{"compound": "CdMg4SeTe4", "space_group": "R-3m", "system": "Sb substituting for Te (next to 3 Cd and 3 Mg), 1 in 12", "method": "r²SCAN", "lattice constant a [Å]": 4.139, "lattice constant c [Å]": 51.58, "mean distance from the doped site to its 6 nearest neighbours [Å]": 2.969, "change in volume per atom [%]": -0.161}